{"formula": "hydroxylated monoclinic HfO2(-111), with 2.3 terminal OH and 2.3 bridging OH per nm²", "case": "Hf atom (in C6H18HfN3O3; bonded to 3 N and O, and to 2 O of the surface) of the adsorbed product of the step O-Hf(NMe2)3* + O3 → O-Hf(NMe2)2(NMeCH2-OOOH)* (earlier: Hf(NMe2)4 binds at O-H and loses NMe2 as HNMe2), coverage 0.76 per nm²", "xc": "HSE06 ΔSCF on r²SCAN+rVV10 geometries", "remark": "not checked against measurements; the product may have lower forms; less sure for a transition metal in a compound", "Hf 4f7/2 core-level binding energy shift relative to hafnium bonded to 4 nitrogen atoms in gas-phase tetrakis(dimethylamido)hafnium [eV]": 0.43}